| Compound | Case | Method | Remark | Result |
|---|---|---|---|---|
| a free-standing (011) film of 8 cation layers cut from polar orthorhombic (Pca21) Hf0.5Zr0.5O2 | polar axis c, Hf and Zr in alternate planes, with 3 H2O taken up on each face and 1 × (H⁺ taken off on the positive face and H⁺ added on the negative face) per 37 Å² cell | r²SCAN+rVV10 | not checked against measurements | mean d(M–O_3c) at the P⁻ surface 2.10 Å; Bader charge averaged over O atoms bound to 3 cations on the face with negative polarization charge -1.30 e; mean bond length ⟨d⟩ between OH and its 1 cation neighbour on the face with negative bound charge 2.13 Å; mean atoms-in-molecules (AIM) charge of OH linked to 1 cation on the negatively poled face -0.69 e; average M–OH distance for OH bridging 2 metal centers on the P− side 2.22 Å; mean Bader charge of μ_2-OH on the face at the negative end of the polarization -0.71 e |
| freestanding ZrO₂ membrane with (101) faces and 2 cation layers, derived from the tetragonal P42/nmc polymorph | indexed on a 3.6 × 3.6 × 5.2 Å cell, in-plane lattice relaxed, with areas as cut, bare | r²SCAN+rVV10 | not checked against measurements; the film left that phase as it relaxed, and what it became depends on the search | mean bond distance from surface O to its 3 nearest-neighbor cations 2.16 Å; mean Bader charge q_B of μ_3-O at the surface -1.34 e; mean bond distance from surface O to its 4 nearest-neighbor cations 2.16 Å; mean Bader charge q_B of μ_4-O at the surface -1.34 e |
| freestanding HfO₂ membrane with (101) faces and 3 cation layers, derived from the tetragonal P42/nmc polymorph | indexed on a 3.6 × 3.6 × 5.2 Å cell, with 4 H2O taken up on each face per 45 Å² cell | r²SCAN+rVV10 | not checked against measurements; it may have no barrier to the lower form; only metastable | mean bond distance from surface O to its 3 nearest-neighbor cations 2.07 Å; mean Bader charge q_B of μ_3-O at the surface -1.28 e; mean bond distance from surface O to its 4 nearest-neighbor cations 2.23 Å; mean Bader charge q_B of μ_4-O at the surface -1.33 e; average M–OH bond length for surface OH coordinated to 1 cation 2.10 Å; average Bader charge on surface OH species coordinated to 1 metal atom -0.70 e |